DFT results

crystal, symmetry, system, functional, remark, result
Cd₂SeTe, R3̄m, strained +4.5% in shear between [11̄00] and [0001], PET-MAD-S 1.6 (machine-learned potential), -, strain energy 4.905 meV atom⁻¹; shear stress 1.371 GPa
NbTe₂, -, "two-dimensional crystal, both in-plane lattice constants changed by +1.2%", PET-MAD-S 1.6 (machine-learned potential), -, strain energy 2.284 meV atom⁻¹; average in-plane stress (tensile positive) 0.770 N/m
CrN₄NbW₂, P3m1, biaxially strained by -1% in the (0001) plane, PET-OMat-S (machine-learned potential), -, strain energy 4.202 meV atom⁻¹; half-trace of the in-plane stress tensor (compression negative) -6.782 GPa
Li₂O₆TiW, R3, -0.75% uniaxial strain parallel to [0001], PBE, -, strain energy 0.413 meV atom⁻¹; uniaxial stress (tension positive) -1.451 GPa
BiSbTe₃, -, "two-dimensional crystal, both in-plane lattice constants changed by -1%", PBEsol, -, strain energy 1.537 meV atom⁻¹; average in-plane stress (tensile positive) -0.776 N/m
Se₃W, P4/mbm, biaxially strained by +0.75% in the (001) plane, PBE+D3(BJ), -, strain energy 0.173 meV atom⁻¹; half-trace of the in-plane stress tensor (compression negative) 0.142 GPa
Mg2GeO4, Fd-3m, "+2% biaxial strain in the (110) plane, other dimensions held", PET-MAD-S 1.6+D3(BJ) (machine-learned potential), -, strain energy 9.902 meV atom⁻¹; half-trace of the in-plane stress tensor (compression negative) 7.680 GPa
Ge₅Si₃, P3m1, +1.2% uniaxial strain parallel to [11̄00], Tersoff (force field), -, strain energy 1.384 meV atom⁻¹; uniaxial stress (tension positive) 1.714 GPa
HfS₂Se₂Zr, -, "two-dimensional crystal, both in-plane lattice constants changed by +2%", PET-OMat-S+D3(BJ) (machine-learned potential), -, strain energy 8.230 meV atom⁻¹; average in-plane stress (tensile positive) 1.618 N/m
CoO₄Pt₂Zn, P2/m, "-3% (100) biaxial strain, out-of-plane dimension fixed", PET-MAD-S 1.6 (machine-learned potential), -, strain energy 38.28 meV atom⁻¹; half-trace of the in-plane stress tensor (compression negative) -20.67 GPa
FLi₂, P3̄m1, -1.6% uniaxial strain parallel to [112̄0], PBEsol, -, strain energy 0.950 meV atom⁻¹; uniaxial stress (tension positive) -1.193 GPa
CdO₂Zn, Cm, biaxially strained by +1% in the (010) plane, PET-OMAD-S (machine-learned potential), -, strain energy 1.150 meV atom⁻¹; half-trace of the in-plane stress tensor (compression negative) 1.369 GPa
hcp Al, P6₃/mmc, strained +3% in shear between [11̄00] and [112̄0], EAM (force field), -, strain energy 1.459 meV atom⁻¹; shear stress 0.927 GPa
Ga₅InN₆, P31m, biaxially strained by +2% in the (101̄0) plane, GFN1-xTB (tight binding), -, strain energy 6.217 meV atom⁻¹; half-trace of the in-plane stress tensor (compression negative) 3.576 GPa
BiPb₁₁, Pmm2, +0.8% uniaxial strain parallel to [001], optB88-vdW, "doubtful: the k-mesh, or the interpolation on it, may be too coarse", strain energy 0.370 meV atom⁻¹; uniaxial stress (tension positive) 0.361 GPa
GeO₄Sn, Cmmm, +4.5% uniaxial strain parallel to [100], PET-MAD-S 1.6 (machine-learned potential), -, strain energy 22.09 meV atom⁻¹; uniaxial stress (tension positive) 14.15 GPa